Calculated properties

formula, case, theory, remark, "Eb(H) referenced to H interstitial 5.0 Å inside a-SiO2, bound > 0, EF = midgap of a-InGaZnO4 [eV]", "E_bind (> 0 if bound) relative to interstitial H 5.0 Å into amorphous SiO2, EF at CBM (a-InGaZnO4) [eV]"
C substituting for O together with added H near the amorphous SiO2/amorphous InGaZnO4 interface (structural model 2), "in the amorphous SiO2, 1.7 Å away from interface 1", r2SCAN, one site in one model; not checked against measurements, 0.94, 1.88